compound; case; method; remark; result
ion-pair dissociation of gaseous Si(NH3) into Si⁻ and NH3⁺ by electron impact; -; ωB97M-V//ωB97X-D3(BJ); not checked against measurements; Eth (thermochemical, 0 K) 9.74 eV
a-InGaZnO (In:Ga:Zn = 2:2:1); 98 O atoms, quenched, defect-free, sample ID 5; DFT (r2SCAN); "not checked against measurements; a learned potential made the glass"; "average initial-state O 1s binding energy shift of the 3 atoms bonded to 1 In and 3 Ga, relative to the average over all O atoms 0.18 eV; mean initial-state O 1s BE shift from the all-site mean for the 8 sites with 1 In, 1 Ga and 1 Zn nearest neighbours -0.31 eV; mean initial-state O 1s BE shift from the all-site mean for the 5 sites with 1 In, 1 Ga and 2 Zn nearest neighbours 0.37 eV"
amorphous InGaZnO4 (cooled at 270 K/ps); O atom (bonded to 1 In and 2 Ga at 1.82 to 2.04 Å), defect-free, quenched sample 8; DFT (r2SCAN); "such values missed their lab check; a learned potential made the glass"; "oxygen-17 quadrupolar coupling C_Q 4.81 MHz; electric-field-gradient (EFG) asymmetry η 0.47"
bare cubic TaN(100), distorted; reaction MoF6 → MoF5* + F*, in-plane cell area 1.54 nm²; optB88-vdW//r2SCAN+rVV10; "r2SCAN+rVV10 missed its lab check on barriers; a lower path may exist; a structure isn't fully relaxed; its electronic state is in doubt; the ideal slab's distortion is peculiar to this cell"; "transition-state energy relative to the adsorbed state 0.11 eV; apparent barrier (transition state vs. separated reactants) -5.00 eV"